Computed values

Crystal & Symmetry & System & Functional & Remark & Result \\
\hline
TaNbPdTe6 & Cm & - & rVV10 & - & E_f -0.30 eV per atom \\
BeCdSnSiP4 & I-4 & - & PBEsol & - & atomic volume 20.4 Å³ per atom \\
MgGaAlSe3Te & P1 & - & PBEsol & - & E_f -0.75 eV per atom \\
LiCu4In & F-43m & - & vdW-DF-cx & doubtful: it includes the strain energy of another functional's geometry & E_f -0.05 eV per atom \\
MnFeCoPt & I-4m2 & - & SevenNet-l3i5 (machine-learned potential) & not the ground state; doubtful: it relaxed to a cell whose proportions differ from the given one's by over 8% & elastic tensor component C11 103.2 GPa; elastic tensor component C12 150.6 GPa; elastic tensor component C13 127.8 GPa; elastic tensor component C33 266.0 GPa; elastic tensor component C44 -125.7 GPa \\
Ba3NdZn4 & P4/mmm & - & PBEsol & - & atomic volume 29.4 Å³ per atom \\
Li2InNiF8 & Cmmm & at 3 GPa & PBEsol & - & atomic volume 10.7 Å³ per atom \\
TiTlBr6 & R-3 & - & PBEsol & without LO-TO splitting & maximum zone-center phonon frequency (no LO-TO splitting) 219 cm⁻¹ \\
A15 Cr3Rh & - & applied [110]–[001] shear of +3% & HISS & - & mean density of states in a window of roughly ±0.2 eV centred on E_F 0.703 states/eV per atom \\
Cu2AlGaSSe3 & P1 & - & PET-MAD-S 1.6 (machine-learned potential) & - & E_f -0.71 eV per atom \\
Ta4Nb3W & P4/mmm & - & PET-MAD-S 1.6 (machine-learned potential) & - & E_f -0.02 eV per atom \\
FeCo2Al3 & I4/mmm & I4/mmm atomic arrangement with 56% mixed pairs & r²SCAN & - & E_f -0.42 eV per atom \\